Computed values

Task: estimate the DFT-r2SCAN result for an O atom (bonded to 1 In and 3 Zn; 3.05 Å from the defect) at an O vacancy (charge +2; the missing O was bonded to 1 In and 2 Ga; nearest metals Ga at 2.4 Å, Zn at 2.7 Å, Ga at 2.7 Å, In at 2.8 Å and Zn at 2.8 Å) in amorphous InGaZnO4 (cooled at 3 K/ps) (remark: not checked against measurements; a learned potential made the glass; without the cell's charged background, about 0.2 eV higher per unit of positive charge; with the core hole its sign may differ).
Answer: O 1s XPS binding energy shift (initial-state approximation) referenced to the mean of all O sites in the defect-free film 0.37 eV and initial-state O 1s core-level binding energy shift relative to the same atom in the defect-free structure 0.11 eV